DFT results

With r2SCAN, we obtain for tetragonal Hf-Fe-Al compound HfFe4Al8 (space group I4/mmm, #139) a Vzz(Hf) of 3.27 ×10²¹ V/m², an EFG asymmetry parameter η at the Hf site of 0.00, a magnitude of the Hf quadrupole coupling constant of 266 MHz, a frequency of the uppermost Hf NQR line of 57.1 MHz, a Vzz(Fe) of -2.87 ×10²¹ V/m² and an EFG asymmetry parameter η at the Fe site of 0.26. With r2SCAN+rVV10, we obtain for rhombohedral AsLaSY (space group R3m, #160) a Vzz(As) of 1.38 ×10²¹ V/m², an EFG asymmetry parameter η at the As site of 0.00, a magnitude of the As quadrupole coupling constant of 10.4 MHz, a frequency of the uppermost As NQR line of 5.18 MHz, a Vzz(S) of -1.16 ×10²¹ V/m² and an EFG asymmetry parameter η at the S site of 0.00. With r2SCAN+rVV10, we obtain for triclinic C15H10BF2N3O2 (space group P-1, #2) a Vzz(B) of 0.24 ×10²¹ V/m², an EFG asymmetry parameter η at the B site of 0.75, a magnitude of the B quadrupole coupling constant of 0.233 MHz and a frequency of the uppermost B NQR line of 0.127 MHz. Calculations on Na6FeS4 (space group P63mc) with r2SCAN yield a Vzz(Fe) of 17.3 ×10²¹ V/m² and an EFG asymmetry parameter η at the Fe site of 0.01. Calculations on orthorhombic Mo-Rh-Pt compound Mo2RhPt (space group Pmm2, #25) with r2SCAN yield a Vzz(Rh) of 1.53 ×10²¹ V/m² and an EFG asymmetry parameter η at the Rh site of 0.64. Calculations on SrCaAu10 (space group Pmmm) with r2SCAN yield a Vzz(Sr) of 5.32 ×10²¹ V/m², an EFG asymmetry parameter η at the Sr site of 0.07, a magnitude of the Sr quadrupole coupling constant of 39.3 MHz, a frequency of the uppermost Sr NQR line of 6.54 MHz, a Vzz(Ca) of 2.74 ×10²¹ V/m² and an EFG asymmetry parameter η at the Ca site of 0.04. With r2SCAN+U+rVV10, we obtain for FrTlMnCl4 (space group P21/m) a Vzz(Fr) of 7.05 ×10²¹ V/m², an EFG asymmetry parameter η at the Fr site of 0.48, a Vzz(Tl) of 7.69 ×10²¹ V/m², an EFG asymmetry parameter η at the Tl site of 0.51, a Vzz(Mn) of 1.32 ×10²¹ V/m² and an EFG asymmetry parameter η at the Mn site of 0.78. With r2SCAN, we obtain for Zr2Pt2Zn15 (space group R-3m) a Vzz(Zr) of -3.58 ×10²¹ V/m², an EFG asymmetry parameter η at the Zr site of 0.00, a magnitude of the Zr quadrupole coupling constant of 15.3 MHz and a frequency of the uppermost Zr NQR line of 4.58 MHz. Calculations on monoclinic magnesium chromium oxide Mg2CrO4 (space group C2/c, #15) with r2SCAN+U yield a Vzz(Cr) of 7.81 ×10²¹ V/m², an EFG asymmetry parameter η at the Cr site of 0.68, a magnitude of the Cr quadrupole coupling constant of 28.3 MHz and a frequency of the uppermost Cr NQR line of 15.2 MHz. With r2SCAN+rVV10, we obtain for rhombohedral sodium bismuth uranium sulfide Na3Bi3US8 (space group R-3m, #166) a Vzz(Na) of 0.116 ×10²¹ V/m², an EFG asymmetry parameter η at the Na site of 0.60, a magnitude of the Na quadrupole coupling constant of 0.291 MHz, a frequency of the uppermost Na NQR line of 0.154 MHz, a Vzz(Bi) of -5.96 ×10²¹ V/m² and an EFG asymmetry parameter η at the Bi site of 0.62. With r2SCAN+rVV10, we obtain for tetragonal beryllium cadmium tin arsenide BeCdSn2As4 (space group I-42m, #121) a Vzz(Sn) of -0.39 ×10²¹ V/m², an EFG asymmetry parameter η at the Sn site of 0.00, a Vzz(As) of -18.0 ×10²¹ V/m², an EFG asymmetry parameter η at the As site of 0.62, a magnitude of the As quadrupole coupling constant of 135 MHz and a frequency of the uppermost As NQR line of 71.8 MHz. Calculations on tetragonal Pd-Ag-Ga compound Pd2AgGa2 (space group P4/mbm, #127) with r2SCAN yield a Vzz(Pd) of -4.61 ×10²¹ V/m², an EFG asymmetry parameter η at the Pd site of 0.12, a magnitude of the Pd quadrupole coupling constant of 73.6 MHz, a frequency of the uppermost Pd NQR line of 22.0 MHz, a Vzz(Ag) of 1.43 ×10²¹ V/m² and an EFG asymmetry parameter η at the Ag site of 0.00. Calculations on krausite (KFe(SO4)2·H2O) with r2SCAN+U yield a Vzz(K) of -1.05 ×10²¹ V/m², an EFG asymmetry parameter η at the K site of 0.11, a magnitude of the K quadrupole coupling constant of 1.53 MHz, a frequency of the uppermost K NQR line of 0.769 MHz, a Vzz(Fe) of 1.37 ×10²¹ V/m² and an EFG asymmetry parameter η at the Fe site of 0.30. With r2SCAN, we obtain for tetragonal lanthanum iridium gallium germanide La2Ir3GaGe4 (space group P-4m2, #115) a Vzz(La) of -4.78 ×10²¹ V/m², an EFG asymmetry parameter η at the La site of 0.94, a magnitude of the La quadrupole coupling constant of 23.8 MHz, a frequency of the uppermost La NQR line of 4.62 MHz, a Vzz(Ga) of -5.74 ×10²¹ V/m² and an EFG asymmetry parameter η at the Ga site of 0.00. With r2SCAN+rVV10, we obtain for monoclinic sodium lanthanum neptunium telluride Na3La2NpTe6 (space group C2/m, #12) a Vzz(La) of 1.49 ×10²¹ V/m², an EFG asymmetry parameter η at the La site of 0.10, a magnitude of the La quadrupole coupling constant of 7.44 MHz and a frequency of the uppermost La NQR line of 1.59 MHz. With r2SCAN, we obtain for rhombohedral hafnium titanium carbide HfTi2C (space group R-3m, #166) a Vzz(Hf) of -6.80 ×10²¹ V/m², an EFG asymmetry parameter η at the Hf site of 0.00, a magnitude of the Hf quadrupole coupling constant of 554 MHz, a frequency of the uppermost Hf NQR line of 119 MHz, a Vzz(Ti) of 0.24 ×10²¹ V/m² and an EFG asymmetry parameter η at the Ti site of 0.00.